Simulation summary

DFT (r2SCAN) gives the (110) surface of HfAu₂ in I4/mmm, No. 139 a surface energy of 1.20 J/m2.
DFT (r2SCAN) gives the (101̄1) surface of ScZrMnNi₃ in R3m, No. 160 a surface energy of 1.99 J/m2.
DFT (r2SCAN) gives the (102) surface of Ir2NbAl in I4/mmm a surface energy of 2.32 J/m2.
DFT-PBEsol gives the (0001) surface of PtAs in P3̄m1, No. 164 a surface energy of 0.54 J/m2.
DFT (r2SCAN) gives the (210) surface of ZnBeTe₂ in P4̄m2, No. 115 a surface energy of 0.52 J/m2.
DFT (r2SCAN) predicts that the (103) surface of PbZr₂O₂ in I4/mmm, No. 139 has a surface energy of 0.95 J/m2.
DFT (r2SCAN) gives the (0001) surface of Fe2Co3Ge in P-3m1 a surface energy of 2.17 J/m2.
r2SCAN+rVV10 predicts that the (011) surface of Ba₂Ag₅Sn₃ in Ibam, No. 72 has a surface energy of 0.81 J/m2.
DFT (r2SCAN) predicts that the (010) surface of marcasite-type RuAs2 in Pnnm has a surface energy of 1.44 J/m2.
DFT (r2SCAN) predicts that the (101) surface of Ag₁₆Zn₈TiSi₇Se₃₂ in I4̄, No. 82 has a surface energy of 0.32 J/m2.
DFT (r2SCAN) predicts that the (114) surface of Be2SnSiP4 in I-4 (remark: may be polar) has a surface energy of 1.19 J/m2.
DFT (r2SCAN) predicts that the (031) surface of Ca₃Ir in Pnma, No. 62 has a surface energy of 0.62 J/m2.
r2SCAN+rVV10 predicts that the (112̄0) surface of SrBeSbH in P3m1, No. 156 has a surface energy of 0.91 J/m2.
r2SCAN+rVV10 gives the (100) surface of antiperovskite Ca3BiN in Pm-3m a surface energy of 1.26 J/m2.
DFT (r2SCAN) predicts that the (103̄) surface of Ni₃PdSn₄ in P2₁/m, No. 11 (spin polarization neglected) has a surface energy of 1.13 J/m2.
DFT (r2SCAN) gives the (110) surface of SrPd4Si4 in I4/m a surface energy of 1.08 J/m2.